First-principles data

According to optB88-vdW, the (11-20) surface of Ag2Cu4Al (R3m) (6.8 Å film) has a workfunction of 4.3 eV.
At the GGA-PBEsol level, S1 Se1 Zn2 (Pmm2, no. 25) shows a calculated width of the largest electronic gap close to E<sub>F</sub> of 1.540 eV and a calculated HOMO-LUMO energy gap ΔE<sub>HL</sub> of 1.540 eV.
According to r²SCAN, the (100) facet of Pd1 Rh2 (I4/mmm, no. 139) (d<sub>slab</sub> = 8.1 Å) has an average nearest-neighbour interatomic distance of 2.591 Å, a film thickness t from the outermost nuclear positions of 6.663 Å and a closest atom–atom distance of 2.515 Å.
According to r2SCAN+SOC, the (010) surface of LaYPt2 (Amm2) (11.5 Å film) has an electronic DOS in a window of about ±0.2 eV centered on the Fermi energy of 0.713 states/eV per atom.
According to PBEsol+DMFT, the (100) facet of Al1 Ru4 Ti3 (I4/mmm, no. 139) (d<sub>slab</sub> = 6.4 Å) has a largest persistent d-electron local moment in the paramagnet of 0.106 μ_B, a largest instantaneous d-shell magnetic moment of 1.563 μ_B and a mass enhancement m*/m of 1.155.
At the GGA-PBEsol level, a neutral Cd vacancy (site 6 of 6) in CdS (P1) (36-atom cell) shows an average outward relaxation of the first-neighbor shell around the defect of -0.121 Å and a maximum host-atom displacement of 0.170 Å.
According to MACE-MPA-0 (machine-learned potential), the (010) facet of In1 P1 Rb1 (C2/m, no. 12) (d<sub>slab</sub> = 6.2 Å) has a surface energy γ of 0.4 J/m^2.
At the DFT-LDA level, a nanosheet of Hf2 S1 Se3 (P2<sub>1</sub>/m, no. 11) (number of layers: 2) shows an E<sub>vac</sub> − E<sub>CBM</sub> of 5.3 eV.
At the WC level, a Si substitutional on C in C4 Nb4 Ti1 (I4/m, no. 87) (sublattice concentration 1/16) shows an electronic DOS in a window of about ±0.4 eV centered on the Fermi energy of 0.444 states/eV per atom.
According to PET-OMAD-S (machine-learned potential), B1 Ca2 Rh6 (Fm-3m, no. 225) has a volume of 15 Å^3/atom.
At the r2SCAN+SOC level, the (11-20) facet of Ag1 Au1 Mg1 Sr1 (R3m, no. 160) (d<sub>slab</sub> = 11.7 Å) shows a workfunction of 3.4 eV.
According to GGA-PBEsol, FePt4Ni4 (I4/mmm) has a B<sub>0</sub> of 248 GPa.
At the optPBE-vdW level, an In substitutional on Mg (4-fold site) in β′-Mg<sub>9</sub>Si<sub>5</sub> (sublattice concentration 1/18) (remark: doubtful: it includes the strain energy of another functional's geometry) shows a substitutional energy of 1.0 eV.
At the HSE12s level, As2 In5 Sb3 (C2/m, no. 12) shows a calculated band gap of 0.0 eV. Experimentally, InAs0.4Sb0.6 (alloy, F-43m) has an optical gap of 0.1 eV (298 K, approximate composition of gap minimum; may be raised by Moss-Burstein shift, optical absorption).
At the HSE level, Cl substituting for S (site 1 of 2) in Pb4S2SeTe (Pm) (1 in 8) shows a calculated width of the largest electronic gap close to E<sub>F</sub> of 0.576 eV and a calculated HOMO-LUMO energy gap ΔE<sub>HL</sub> of 0.000 eV.
At the rVV10 level, a nanosheet of Ge1 Ni3 Te2 (P6<sub>3</sub>/mmc, no. 194) (layer number N = 1) shows a cleaving energy of 0.6 J/m^2.